Calculated properties

## Y5Ir2Pb (I4/mcm), 193Ir Mössbauer spectrum
r²SCAN results
Ir Mössbauer isomer shift with respect to iridium metal: 2.37 mm/s
quadrupole splitting ΔEQ of Ir: -1.95 mm/s
Vzz at the Ir nucleus: -12.4 ×10²¹ V/m²
(Vxx − Vyy)/Vzz at the Ir site: 0.37

## Ba₃SrIr (Cc), Mössbauer signal from 193Ir nuclei
r2SCAN+rVV10 results
Ir Mössbauer isomer shift with respect to iridium metal: 3.15 mm/s
quadrupole splitting ΔEQ of Ir: -1.06 mm/s
Vzz at the Ir nucleus: -6.39 ×10²¹ V/m²
(Vxx − Vyy)/Vzz at the Ir site: 0.70

## MnAlIrO₆ (P-31c), Mössbauer signal from 193Ir nuclei
r²SCAN results
Ir Mössbauer isomer shift with respect to iridium metal: 0.08 mm/s
quadrupole splitting ΔEQ of Ir: 2.47 mm/s
Vzz at the Ir nucleus: 16.0 ×10²¹ V/m²
(Vxx − Vyy)/Vzz at the Ir site: 0.00

## Lu₃IrO₇ (P2₁/m), Mössbauer signal from 193Ir nuclei
r²SCAN results
Ir Mössbauer isomer shift with respect to iridium metal: 0.14 mm/s
quadrupole splitting ΔEQ of Ir: 3.03 mm/s
Vzz at the Ir nucleus: 18.5 ×10²¹ V/m²
(Vxx − Vyy)/Vzz at the Ir site: 0.61

## Ba₂IrGa (R3m), Mössbauer signal from 193Ir nuclei
r2SCAN+rVV10 results
Ir Mössbauer isomer shift with respect to iridium metal: 1.21 mm/s
quadrupole splitting ΔEQ of Ir: 3.36 mm/s
Vzz at the Ir nucleus: 21.8 ×10²¹ V/m²
(Vxx − Vyy)/Vzz at the Ir site: 0.00